compound, case, functional, remark, result
exchange reaction SnCl4(g) + Si2H6(g) → SnHCl3(g) + SiH3SiH2Cl(g), -, r2SCAN-D4//ωB97X-D3(BJ), not checked against measurements, activation enthalpy at 298 K relative to the separated reactants on the singlet surface 112.7 kJ/mol
exchange reaction BCl3(g) + Zn(C2H5)2(g) → BCl2CH2CH3(g) + Zn(C2H5)Cl(g), -, CCSD(T)//ωB97X-D3(BJ), "not checked against measurements; its basis overbinds saddles with such heavy atoms, so the barrier is probably too low", activation enthalpy at 298 K relative to the separated reactants on the singlet surface 12.6 kJ/mol
gas-phase reaction MoOF4 + SiH(OSiH3)3 → MoH(O)F3 + SiF(OSiH3)3, second reactant: a molecular model of a hydride; surface modeled: silica, r2SCAN-D4//ωB97X-D3(BJ) (ωB97X-V for some structures), "not checked against measurements; part of the path wasn't followed, so the barrier may be higher", activation enthalpy at 298 K relative to the separated reactants on the singlet surface 56.2 kJ/mol
gas-phase reaction Sb(NEtMe)3 + NH3 → Sb(NH2)(NEtMe)2 + HNEtMe, -, PBE0-D3(BJ), not checked against measurements; the barrier from the reactants' complex may be much higher, "single-step enthalpy of the transition state relative to separated reactants at 298 K 65.4 kJ/mol; single-step activation entropy from isolated reactants at T = 298 K, p = 1 bar -165 J/(mol K)"
reaction of SiH2Cl2 with SiHCl3 to form SiHCl2SiCl3 and H2 in the gas phase, -, ωB97M-V//ωB97X-D3(BJ), not checked against measurements, activation enthalpy at 298 K relative to the separated reactants on the singlet surface 279.4 kJ/mol
the gas-phase reaction Ti(N(CH3)2)2Cl2 → TiH(N(CH3)2)Cl2 + CH3NCH2, -, optB88-vdW//PBE0-D3(BJ), the same calculation in ωB97M-V missed its lab check on main-group barriers; the saddle lies below the separated products, "activation enthalpy ΔH‡ at 298 K, one step 190.8 kJ/mol"
gas-phase reaction Al(nBu)Cl2 → AlHCl2 + C4H8, C4H8: 1-butene, PBE0-D3(BJ), the same calculation in ωB97M-V missed its lab check; the saddle lies below the separated products, "ΔH‡_298K for a single step 132.6 kJ/mol; S_TS − S_reactants at 298 K and 1 bar, single step -6 J/(mol K)"
the gas-phase reaction HfCl4 + C6H5OH → Hf(OC6H5)Cl3 + HCl, "second reactant: a molecular model of a phenolic hydroxyl; surface modeled: an oxidised carbon mask, or a resist", PBE0-D3(BJ)//ωB97X-D3(BJ), not checked against measurements, activation enthalpy at 298 K relative to the separated reactants on the singlet surface 5.5 kJ/mol
gas-phase reaction Mo(NEtMe)5 → Mo(NHMe)(NEtMe)4 + C2H4, -, ωB97M-V//PBE0-D3(BJ), not checked against measurements, ΔH‡_298K for a single step 270.1 kJ/mol; single-step barrier height in Gibbs free energy at 298 K and 1 bar 276 kJ/mol; single-step barrier height in Gibbs free energy at 500 K and 1 bar 278 kJ/mol; single-step barrier height in Gibbs free energy at 700 K and 1 bar 281 kJ/mol
gas-phase reaction Hf(OEt)4 + H2S → Hf(OEt)3(SH) + EtOH, -, CCSD(T)//PBE0-D3(BJ), not checked against measurements; the saddle lies below the separated products; the barrier from the reactants' complex may be much higher, single-step enthalpy of the transition state relative to separated reactants at 298 K 12.9 kJ/mol
gas-phase reaction Ru(EtCp)Me(CO)2 + H2 → Ru(EtCp)H(CO)2 + CH4, -, ωB97M(2)//PBE0-D3(BJ), not checked against measurements; oxidative addition wasn't searched, single-step enthalpy of the transition state relative to separated reactants at 298 K 213.9 kJ/mol
gas-phase reaction Mg(NEt2)2 → MgH(NEt2) + EtN=CHMe, -, ωB97M-V//PBE0-D3(BJ), not checked against measurements; the saddle lies below the separated products, ΔH‡_298K for a single step 125.3 kJ/mol; single-step barrier height in Gibbs free energy at 298 K and 1 bar 126 kJ/mol; single-step barrier height in Gibbs free energy at 500 K and 1 bar 125 kJ/mol; single-step barrier height in Gibbs free energy at 700 K and 1 bar 124 kJ/mol
gas-phase reaction Al(CH3)2F → Al(CH2)F + CH4, -, RPBE//PBE0-D3(BJ), the same calculation in ωB97M-V missed its lab check on main-group barriers, "activation enthalpy ΔH‡ at 298 K, one step 309.4 kJ/mol"
gas-phase reaction Ir(MeCp)(chd) + HF → IrF(chd) + MeCpH, "chd: 1,3-cyclohexadiene", ωB97M(2)//PBE0-D3(BJ), not checked against measurements; the saddle lies below the separated products; the barrier from the reactants' complex may be much higher, single-step enthalpy of the transition state relative to separated reactants at 298 K 145.6 kJ/mol
the gas-phase reaction Te(OEt)2 → TeH(OEt) + MeCHO, -, ωB97M(2)//PBE0-D3(BJ), not checked against measurements, ΔH‡_298K for a single step 188.6 kJ/mol
the gas-phase addition MoO2I2 + H2 → MoH(O)(OH)I2, -, ωB97M-V//ωB97X-D3(BJ), not checked against measurements, activation enthalpy at 298 K relative to the separated reactants on the singlet surface 171.9 kJ/mol
gas-phase reaction Al(CH3CH(CH3)O)(CH3)2 → AlH(CH3)2 + CH3C(CH3)O, -, rev-vdW-DF2//PBE0-D3(BJ), the same calculation in ωB97M-V missed its lab check on main-group barriers; the saddle lies below the separated products, "activation enthalpy ΔH‡ at 298 K, one step 120.2 kJ/mol"
gas-phase reaction GaH2(SH) → GaH + H2S, -, ωB97M-V//PBE0-D3(BJ), not checked against measurements, ΔH‡_298K for a single step 239.2 kJ/mol; single-step barrier height in Gibbs free energy at 298 K and 1 bar 235 kJ/mol; single-step barrier height in Gibbs free energy at 500 K and 1 bar 232 kJ/mol; single-step barrier height in Gibbs free energy at 700 K and 1 bar 230 kJ/mol
gas-phase reaction Zr(N(CH3)2)3Cp → ZrH(N(CH3)2)2Cp + CH3NCH2, -, PBE0-D3(BJ), the same calculation in ωB97M-V missed its lab check on main-group barriers, "activation enthalpy ΔH‡ at 298 K, one step 188.3 kJ/mol; transition-state entropy relative to reactants at 298 K and 1 bar, one step -23 J/(mol K)"
gas-phase reaction VCp2 + H2O → VCp(OH) + CpH, -, CCSD(T)//PBE0-D3(BJ), not checked against measurements; the saddle lies below the separated products; the barrier from the reactants' complex may be much higher, single-step enthalpy of the transition state relative to separated reactants at 298 K 118.2 kJ/mol
the gas-phase silylation Cu(P(CH3)3)Cp + SiH4 → Cu(P(CH3)3)(SiH3) + CpH, -, PW6B95-D3(BJ)//ωB97X-D3(BJ), not checked against measurements, activation enthalpy at 298 K relative to the separated reactants on the singlet surface 116.6 kJ/mol
gas-phase reaction Y(OiPr)3 + H2O → Y(OH)(OiPr)2 + iPrOH, -, r2SCAN-D4//PBE0-D3(BJ), not checked against measurements; the saddle lies below the separated products; the reactants first form a complex; the barrier from the reactants' complex may be much higher, single-step enthalpy of the transition state relative to separated reactants at 298 K -88.8 kJ/mol
protolytic ligand substitution of Zn(C2H5)2(g) with HN(CH3)2(g) that produces Zn(N(CH3)2)(C2H5)(g) and releases C2H6(g), -, r2SCAN-D4//ωB97X-D3(BJ), the same calculation in ωB97M-V missed its lab check on activation energies, activation enthalpy at 298 K relative to the separated reactants on the singlet surface 72.3 kJ/mol
gas-phase reaction SiHMe3 + H2O → SiHMe2(OH) + CH4, -, PBE0-D3(BJ), not checked against measurements; the barrier from the reactants' complex may be much higher, "single-step enthalpy of the transition state relative to separated reactants at 298 K 181.7 kJ/mol; single-step activation entropy from isolated reactants at T = 298 K, p = 1 bar -140 J/(mol K)"
the gas-phase reaction HfCp2Me2 + HF → HfCp2MeF + CH4, -, ωB97M(2)//PBE0-D3(BJ), not checked against measurements; the reactants first form a complex; the barrier from the reactants' complex may be much higher, single-step enthalpy of the transition state relative to separated reactants at 298 K 2.4 kJ/mol
gas-phase reaction CdMe2 + H2O → CdMe(OH) + CH4, -, PBE0-D3(BJ), not checked against measurements; the barrier from the reactants' complex may be much higher, "single-step enthalpy of the transition state relative to separated reactants at 298 K 79.5 kJ/mol; single-step activation entropy from isolated reactants at T = 298 K, p = 1 bar -112 J/(mol K)"
gas-phase reaction SiCl(CH3)3 + Si(O)(OSiH3)3 → SiCl(CH2)(CH3)2 + Si(OH)(OSiH3)3, "second reactant: a molecular model of a non-bridging oxygen, which is an Si-O radical; surface modeled: silica", PBE0-D3(BJ)//ωB97X-D3(BJ), not checked against measurements, enthalpic barrier at 298 K from infinitely separated reactants along the doublet reaction path -30.2 kJ/mol
gas-phase reaction CH3N(CH3)CHO → HN(CH3)2 + CO, -, ωB97M-V//PBE0-D3(BJ), this method missed its lab check on main-group barriers, "activation enthalpy ΔH‡ at 298 K, one step 336.0 kJ/mol"
the gas-phase reaction H2O + cyclo[CH2SiH2CH2SiH2] → CH3SiH2CH2SiH2OH, second reactant: a molecular model of a carbosilane ring of two Si; surface modeled: a low-k organosilicate, ωB97M-V//ωB97X-D3(BJ), not checked against measurements, activation enthalpy at 298 K relative to the separated reactants on the singlet surface 125.8 kJ/mol
the gas-phase reaction SiCl(CH3)3 + SiH(NH2)3 → SiH(CH3)3 + SiCl(NH2)3, second reactant: a molecular model of a hydride on nitride; surface modeled: silicon nitride, PW6B95-D3(BJ)//ωB97X-D3(BJ), not checked against measurements, activation enthalpy at 298 K relative to the separated reactants on the singlet surface 133.5 kJ/mol
gas-phase reaction Si(NHiPr)(NMe2)3 → SiH(NMe2)3 + HN=CMe2, -, CCSD(T)//PBE0-D3(BJ), not checked against measurements, ΔH‡_298K for a single step 308.5 kJ/mol
gas-phase reaction Ta(OMe)5 → TaH(OMe)4 + HCHO, -, CCSD(T)//PBE0-D3(BJ), not checked against measurements; the saddle lies below the separated products, ΔH‡_298K for a single step 204.7 kJ/mol